Calculated properties

monoclinic Sc$_4$GeTe$_4$ [C2/m] | r2SCAN+rVV10 | formation energy: -1.34 eV per atom
triclinic Y$_6$Bi$_{17}$TiO$_{36}$ [P1] | r2SCAN (remark: the magnetic order is undecided) | net magnetic moment: 0.02 μB per atom
chernovite (YAsO$_4$) | HSE06, of the electrons alone, at long wavelengths | birefringence: 0.113 | refractive index: 1.787
orthorhombic Ca$_2$BeAsP [Cmc2$_1$] | r2SCAN+rVV10 | bulk modulus: 51 GPa
triclinic Mg$_8$Al$_8$SbO$_8$N$_7$ [P1] | r2SCAN | net magnetic moment: 0.00 μB per atom
cubic BaMoO$_3$ | r2SCAN+rVV10 | net magnetic moment: 0.00 μB per atom
monoclinic Rb$_3$(SeH)Se [P2$_1$/c], (011) face | r2SCAN+rVV10 | surface energy: 0.20 J/m²
orthorhombic MgFeIr [Imma], (013) face | r2SCAN | work function: 4.14 eV
rhombohedral BaHf$_4$Se$_8$ [R$\bar{3}$m], (0001) face | r2SCAN+rVV10 | surface energy: 0.39 J/m²
monoclinic Be$_8$Ge$_8$As$_3$P$_{12}$N [C2] | r2SCANh | computed band gap with spin-orbit coupling: 1.43 eV | density: 3.82 g/cm³ | energy above competing phases: 82 meV/atom
monoclinic LaTh$_2$As$_3$ [C2/m], (10$\bar{1}$) face | r2SCAN+rVV10 | surface energy: 0.97 J/m²
cubic HgGa$_2$O$_4$ [Fd$\bar{3}$m] | r2SCAN | shear modulus: 50 GPa | Young's modulus: 137 GPa
orthorhombic Ce$_2$Co$_3$Ge$_5$ [Ibam] | r2SCAN | shear modulus: 67 GPa | Young's modulus: 165 GPa
YAlN2 [Pna21], (010) surface | r2SCAN | surface energy: 1.56 J/m²
rhombohedral Li$_4$Sc$_2$O$_5$ [R3m] | r2SCAN | volume: 10.2 Å³ per atom
tetragonal SrCd$_4$Sn$_2$ [P4$_2$/mnm], (211) face | r2SCAN | adsorption energy of whole CH4 in r2SCAN: -0.17 eV